DFT results

CCSD(T) with measured sublimation enthalpies predicts that the reaction Ru(Me-amd)2(CO)2(g) + 5 CH3CH2OH(g) → Ru(s) + 5 CH3CHO(g) + 2 CH2CO(g) + 2 N2(g) + 6 CH4(g) (Me-amd: N,N'-dimethylacetamidinate) has a heat of reaction at 298 K (ΔH) of 0.82 eV. ωB97M(2) with measured sublimation enthalpies predicts that the reaction Mo((CH3)3CN)2Cl2(g) + chd(g) → Mo(s) + C6H6(g) + 2 CH3C(CH3)NH(g) + C2H4(g) + 2 HCl(g) (chd: 1,3-cyclohexadiene) (remark: the same calculation in ωB97M-V missed its lab check) has a heat of reaction at 298 K (ΔH) of 2.36 eV. ωB97M-V with measured sublimation enthalpies predicts that the reaction Rh(C2H4)2Cp(g) + 5/4 CH3CH2OH(g) → Rh(s) + 5/4 CH2CO(g) + 9/2 C2H4(g) (remark: this method missed its lab check) has a heat of reaction at 298 K (ΔH) of 2.12 eV.